DFT results

When a freestanding polar orthorhombic (Pmn2_1) HfO₂ (010) slab with 8 cation layers (Miller indices referred to a 3.4 × 5.1 × 3.8 Å cell, clean surface) is calculated with r2SCAN+rVV10 (remark: not checked against measurements), the ΔE_bulk of the parent phase relative to the m-phase (P21/c) is 109.9 meV per cation.
When a vacuum-separated Hf₀.₅Zr₀.₅O₂ (001) slab containing 6 cation planes and constructed from the non-centrosymmetric orthorhombic structure (space group Pca2_1) (c-axis polarization, Hf and Zr occupying alternate planes, 1×2 lateral cell, adsorbed OH⁻ on the positive face and H⁺ on the negative face, each at a coverage of 3 per 53 Å²) is calculated with PBEsol on r2SCAN+rVV10 geometries (remark: not checked against measurements), the ΔE_bulk of the parent phase relative to the m-phase (P21/c) is 55.8 meV per cation.
We ran one-shot HSE06 on r2SCAN+rVV10 orbitals and geometries on a vacuum-separated ZrO₂ (010) slab containing 2 cation planes and constructed from the non-centrosymmetric orthorhombic structure (space group Pca2_1) (top and bottom surfaces each losing 2 O per 27 Å² cell and gaining 2 F per O lost, polar direction c) (remark: not checked against measurements) and found that its ΔE_bulk of the parent phase relative to the m-phase (P21/c) is 62.4 meV per cation.